Simulation summary

According to SevenNet-0 (machine-learned potential), BaBF5 [Pmn2_1, #31] has a formation energy of -3.36 eV/atom. According to TPSS, Sc2Ag [I4/mmm, #139] has a formation energy of -0.13 eV/atom. At the optB88-vdW level, Al3In2N2Sb3 [Cm, #8] (remark: doubtful: it includes the strain energy of another functional's geometry) shows a formation energy of -0.28 eV/atom. According to HSE06 hybrid DFT, Ti2Mn2Pd2AlGe [P-4m2] has a formation energy of -0.18 eV/atom.